Crystal, Space group, System, Functional, Remark, Ea of the net-transport (non-tracer) diffusivity of Cu along b at 300 °C [eV], log10 of the mass-transport (non-tracer) diffusion coefficient of Cu along the b axis in cm²/s at 100 °C, log10 of the mass-transport (non-tracer) diffusion coefficient of Cu along the b axis in cm²/s at 300 °C, log10 of the mass-transport (non-tracer) diffusion coefficient of Cu along the b axis in cm²/s at 400 °C
CuAl, C2/m, "stoichiometric composition, β = 125°", RPBE + transition-state theory with r2SCAN vibrations, the same calculation in r2SCAN missed its lab check on diffusion in compounds; leaves out a mechanism that could be faster; a lower path may exist, 1.50, -21.6, -14.5, -12.5